First-principles data

Task: estimate the r2SCAN+rVV10 result for BaAuH (barium gold hydride) [P4/nmm].
Answer: formation energy -0.60 eV per atom